DFT results

Within DFT (r2SCAN), a small electron polaron in zircon-type YVO$_{4}$ is found to have a trapping energy of 0.39 eV, a level position below the CBM of 1.28 eV, a lattice distortion energy of 0.89 eV and a hopping energy barrier E$_{hop}$ of 0.25 eV.
Within DFT (r2SCAN), the (100) surface of Ti5Te4 (I4/m) (ending in Te over Ti) is found to have a vacuum work function of 4.04 eV.
The (100) facet of In$_{4}$Se$_{3}$S$_{2}$ (C2/m, monoclinic) (terminated by half a layer of Se, with In beneath) was studied in r2SCAN+rVV10, where its vacuum work function equals 4.76 eV.
A La$_{Sr}$ center in Sr$_{2}$AlNbO$_{6}$ (Fm-3m, cubic) was studied in r2SCAN with HSE06 band edges (remark: further charges may be stable), where its unpaired-spin count for q = +1 equals 0.00 and its unpaired-spin count for q = 0 equals 1.